An isolated sheet of Bi6SeS2Te6 was studied in DFT (PBE) (remark: doubtful: it includes the strain energy of another functional's geometry), where its energy of mixing from Bi2SeTe2 and Bi2STe2 as such sheets equals 2.412 meV/atom.